Calculated properties

With vdW-DF-C09, we obtain for Mo4Pd3Pt5 [C2] (remark: doubtful: it includes the strain energy of another functional's geometry) an energy of mixing from MoPt2 and MoPd2 in the Immm structure of -17.70 meV/atom.